1. benzotriazole adsorbed on fluorinated monoclinic HfO2(-111), with 18.3 F per nm², coverage 0.76 per nm², intact: r2SCAN+rVV10 (remark: the surface is metastable, as it has a lower form; a bond of the surface opens) shortest adsorbate–surface N–Hf distance 2.31 Å, largest change in nitrogen-nitrogen bond length on adsorption -0.042 Å, largest-magnitude change in C-N bond length on adsorption (signed) -0.013 Å, largest-magnitude change in N-H bond length on adsorption (signed) 0.010 Å